Task: estimate the r²SCAN with spin-orbit coupling result for iron disilicide (Cmce) (temperature: 600, doping: 19).
Answer: conductivity mass with 10¹⁹ electrons per cm³ at 600 K 4.44 mₑ, peak power factor with electrons at 600 K for 10 fs 31.1 μW/(cm K²), peak power factor with electrons at 600 K for 10 fs along the best axis 45.7 μW/(cm K²), conductivity mass with 10¹⁹ holes per cm³ at 600 K 1.06 mₑ, peak power factor with holes at 600 K for 10 fs 22.1 μW/(cm K²) and peak power factor with holes at 600 K for 10 fs along the best axis 30.1 μW/(cm K²)

Task: estimate the r2SCAN meta-GGA result for Sr2Pt6Zn3 (R-3c).
Answer: volume 19 Å³ per atom